Simulation summary

According to DFT-PBEsol, YCu2Ni2In (space group P-4m2) (2 + 2 superlattice) has a density of states within about 0.4 eV of the Fermi level of 0.642 states/eV per atom.
At the MACE-MPA-0 (machine-learned potential) level, NaScS2 (space group P3m1) shows a volume of 20.6 Å³/atom.
At the PET-OMat-S (machine-learned potential) level, CoPdPt6Si2Ge2 (space group Pm) (1 + 1 superlattice) shows a bulk modulus of 167 GPa.
According to PBEsol+DMFT, WFePt2 (space group P4/mmm) has a largest lasting moment of a d shell in the paramagnet of 2.598 μB and a largest instantaneous moment of a d shell of 2.800 μB.
According to DFT-PBEsol, SmScP2 (space group R-3m) has a magnetic moment of 1.29 μB/atom.
According to DFT-r2SCAN, VWNi8 (space group Pmmn) (2 + 2 superlattice) has a mean distance from W to its 12 nearest neighbours of 2.549 Å.
At the DFT-r2SCAN level, AuZn2 (space group Fm-3m) shows a density of 9.993 g/cm³, a mean distance to the nearest neighbour of 2.605 Å, a lattice constant a of 6.017 Å and a mean distance from Zn to its 4 nearest neighbours of 2.605 Å.
According to DFT-HSE06, MoWAl10 (space group P321) (2 + 2 superlattice) has a computed band gap of 0.00 eV.